DFT results

We ran r²SCAN on Sn2Ge7Si in No. 8 and found that its average distance from Sn to its 4 nearest neighbors is 2.620 Å. We ran r²SCAN on SnGe7Si4 in No. 1 and found that its average distance from Sn to its 4 nearest neighbors is 2.589 Å. We ran GGA-PBEsol on HfSn5Se12 in No. 5 and found that its average distance from Sn to its 4 nearest neighbors is 2.551 Å and its average distance from Hf to its 4 nearest neighbors is 2.639 Å. We ran HSE on K3RbSn2As4 in No. 8 and found that its average distance from Sn to its 4 nearest neighbors is 2.633 Å. We ran r²SCAN on Sn2Ge3Si3 in No. 6 and found that its average distance from Sn to its 4 nearest neighbors is 2.629 Å. We ran r²SCAN on Mg4Sn3GeN8 in P1 and found that its average distance from Sn to its 4 nearest neighbors is 2.064 Å. We ran r²SCAN on SnGeS4 in No. 7 and found that its average distance from Sn to its 4 nearest neighbors is 2.420 Å and its average distance from Ge to its 4 nearest neighbors is 2.222 Å. We ran HSE on AlSnGe2C3N in No. 6 and found that its average distance from Sn to its 4 nearest neighbors is 2.113 Å and its average distance from Ge to its 4 nearest neighbors is 1.965 Å. When SnAs in No. 12 is calculated with r2SCAN+D3(BJ), the average distance from Sn to its 4 nearest neighbors is 2.696 Å. We ran rVV10 on Al2Sn2Si2O11 in No. 2 and found that its average distance from Sn to its 4 nearest neighbors is 1.966 Å.